Computed values

TASK gives O vacancy with added N near the amorphous HfO₂/amorphous SiO₂ interface (z = 2.7 Å into amorphous HfO₂, with z = 0 at interface 1) (remark: one site in one model; the glass itself may hold the carrier; the passivant doesn't stay bonded at the defect; the defect moves or rebonds away from this site; includes a wider rearrangement of the stack; the same calculation in HSE06 missed its lab check) a trap energy E_T − E_V for the +5/+4 transition, with respect to the a-HfO₂ valence band of 0.46 eV.
HISS gives a-HfO₂/a-Al₂O₃ interface with a nearby oxygen vacancy (z = 5.0 Å into amorphous Al₂O₃, with z = 0 at interface 1) (remark: one site in one model; the defect moves or rebonds away from this site; an unsure charge correction; a lower structure may be missing; the same calculation in HSE06 missed its lab check) a trap energy E_T − E_V for the +2/0 transition, with respect to the a-HfO₂ valence band of 4.68 eV.